First-principles data

Within DFT (PBEsol), a neutral cobalt vacancy (next to 4 Co and 8 Mn) in Co3Mn5 (space group Cmmm, No. 65) (Co-rich environment, 32 atoms per supercell) (remark: doubtful: the reference from which the result counts may be unsound) is found to have a formation enthalpy of 2.60 eV.
Within DFT (PBEsol), a neutral Ir vacancy in TiMo5Ir2 (space group P-4m2) (32-atom cell, from the pure elements) is found to have a formation enthalpy of 3.99 eV.
A neutral iron vacancy in Al3Co4Fe (space group P4/mmm, No. 123) (relative to the pure elements, supercell of 32 atoms) was studied in r2SCAN meta-GGA, where its formation enthalpy equals 3.42 eV.
Within MACE-MPA-0 (machine-learned potential), a neutral gallium vacancy in GaTi3C (space group Cmmm, No. 65) (relative to the pure elements, supercell of 30 atoms) is found to have a formation enthalpy of 3.23 eV.
A neutral rhodium antisite on the manganese site in RhMnAs (space group P6_3mc, No. 186) (relative to the pure elements, supercell of 36 atoms) was studied in DFT (PBEsol), where its formation enthalpy equals -0.38 eV.
Within HSE06 hybrid DFT, a neutral Fe-on-Co antisite in TaFeCo4 (space group F-43m) (24-atom cell, from the pure elements) (remark: doubtful: it includes the strain energy of another functional's geometry) is found to have a formation enthalpy of 0.10 eV.
Within r2SCAN meta-GGA, a neutral platinum vacancy (site 2 of 4) in AgPt9Ta2 (space group P4/mmm, No. 123) (relative to the pure elements, supercell of 24 atoms) is found to have a formation enthalpy of 1.96 eV.
A neutral tin vacancy (site 5 of 6) in Sn3Ge3Si (space group Cm, No. 8) (relative to the pure elements, supercell of 42 atoms) was studied in HSE06 hybrid DFT (remark: doubtful: it includes the strain energy of another functional's geometry), where its formation enthalpy equals 2.20 eV.
Within SevenNet-l3i5 (machine-learned potential), a neutral titanium antisite on the iron site in Al2Pt2FeMnTi2 (space group P-4m2, No. 115) (relative to the pure elements, supercell of 32 atoms) is found to have a formation enthalpy of 0.21 eV.
Neutral hydrogen at an interstitial site in Co4FeHf (space group F-43m, No. 216) (relative to the pure elements, supercell of 24 atoms) was studied in DFT (PBEsol), where its formation enthalpy equals 0.05 eV.
Within PET-OMAD-S (machine-learned potential), a neutral nitrogen vacancy in MoW2N3 (space group C2, No. 5) (relative to the pure elements, supercell of 36 atoms) is found to have a formation enthalpy of 0.76 eV.
A neutral cadmium vacancy in Zn2CdSe2Te (space group P3m1, No. 156) (relative to the pure elements, supercell of 24 atoms) was studied in r2SCAN meta-GGA, where its formation enthalpy equals 3.15 eV.
A neutral Nb-on-Zr antisite in a sheet of HfZrNbS6 (36-atom cell, from the pure elements) was studied in r2SCAN+SOC (remark: doubtful: it includes the strain energy of another functional's geometry), where its formation enthalpy equals 1.70 eV.
Within r2SCAN meta-GGA, a neutral magnesium vacancy in Zn2CdMgO4 (space group I-4, No. 82) (relative to the pure elements, supercell of 32 atoms) is found to have a formation enthalpy of 8.42 eV.
A neutral selenium antisite on the sulfur site in CdMg3S2Se2 (space group Cmm2, No. 35) (relative to the pure elements, supercell of 32 atoms) was studied in PET-MAD-S 1.6 (machine-learned potential), where its formation enthalpy equals 0.34 eV.
A neutral titanium vacancy in AlRu4Nb2Ti (space group R-3m, No. 166) (relative to the pure elements, supercell of 32 atoms) was studied in r2SCAN meta-GGA, where its formation enthalpy equals 2.48 eV.
A neutral silicon vacancy (site 1 of 2) in TiSi3C4 (space group Amm2, No. 38) (relative to the pure elements, supercell of 64 atoms) was studied in DFT-LDA (remark: doubtful: it includes the strain energy of another functional's geometry), where its formation enthalpy equals 4.68 eV.
A neutral palladium antisite on the indium site (next to 3 Au and 6 Pd) in In2AuNiPd (space group P3m1, No. 156) (relative to the pure elements, supercell of 30 atoms) was studied in BEEF-vdW (remark: doubtful: it includes the strain energy of another functional's geometry), where its formation enthalpy equals 0.44 eV.
Within HSE06 hybrid DFT, a neutral antimony antisite on the arsenic site in ordered InAs0.25Sb0.75 (space group P-1, No. 2) (relative to the pure elements, supercell of 32 atoms) (remark: doubtful: it includes the strain energy of another functional's geometry) is found to have a formation enthalpy of 0.24 eV.
Within DFT (PBEsol), a neutral germanium vacancy (4-fold site) in Ga4ZnSr2Ge3 (space group P-4m2, No. 115) (relative to the pure elements, supercell of 40 atoms) is found to have a formation enthalpy of 0.37 eV.
Within r2SCAN meta-GGA, a neutral La vacancy (site 2 of 5) in La14AlSn (space group P4/mmm) (32-atom cell, from the pure elements) is found to have a formation enthalpy of 1.27 eV.
Within HSE06 hybrid DFT, a neutral scandium antisite on the hafnium site in Cu2HfSc3 (space group P4/mmm, No. 123) (relative to the pure elements, supercell of 24 atoms) (remark: doubtful: it includes the strain energy of another functional's geometry) is found to have a formation enthalpy of 0.10 eV.
Within r2SCAN+SOC, the neutral selenium self-interstitial in Zn5S2SeTe2 (space group Cm, No. 8) (relative to the pure elements, supercell of 30 atoms) (remark: doubtful: it includes the strain energy of another functional's geometry) is found to have a formation enthalpy of 1.84 eV.
A neutral Ca-on-Ru antisite in CaRu2O6 (space group P-31m) (27-atom cell, from the pure elements) was studied in vdW-DF2 (remark: doubtful: a missing or small moment may come from starting with too little spin, or none), where its formation enthalpy equals -2.37 eV.